DFT results

According to SevenNet-l3i5 (machine-learned potential), BiY3O4Se2 in Amm2, #38 has a ΔEf of -2.52 eV per atom. According to DFT-HSE06, BiAgCa2S4 in P2/m, #10 has a unit-cell parameter a of 6.908 angstrom, a lattice parameter b of 4.039 angstrom, a cell length c of 6.971 angstrom, a theoretical density of 4.753 g/cc, an average nearest-neighbor distance of 2.819 angstrom and an average bond length from Bi to its 6 closest atoms of 2.822 angstrom. According to DFT-HSE06, a Zn-on-Co substitution in CoNbTa in Fmmm, #69 (1/12 substitution) has a DOS near EF (about ±0.4 eV) of 0.665 states/eV per atom. According to DFT-PBEsol, a N-on-O substitution in Fr3OI in P63/mmc, #194 (1/6 substitution) has a total magnetic moment per cell of 0.999 μB and a highest spin magnetic moment among all atomic sites of 0.588 μB.